When irarsite (IrAsS) (P2₁3) is calculated with HSE06, the magnetic moment is 0.00 Bohr magnetons per atom. When aluminium arsenite (C2/c) is calculated with r2SCAN+rVV10, the magnetic moment is 0.00 Bohr magnetons per atom.